Computed values

Crystal	Case	Method	⁶⁹Ga nuclear quadrupole coupling eQV_zz/h [MHz]	Asymmetry parameter of the electric-field-gradient (EFG) tensor	Integrated spin magnetization in the atom's Voronoi volume [electrons]	s contribution to the site's PAW-sphere spin magnetisation [electrons]	p-projected spin magnetization within the atom's PAW sphere [electrons]	Nd↑ − Nd↓ in the atom's PAW sphere [electrons]
GaN (gallium mononitride)	mercury at the gallium position (Hg(Ga)), charge +1, spin 1, about Cs symmetry, nucleus: Ga with 4 N at 1.93 to 1.94 Å, 1.94 Å from the atom with the most spin, mean of 2 alike	hybrid DFT (HSE06)	11.8	0.41	-0.005	-0.005	-0.008	0.008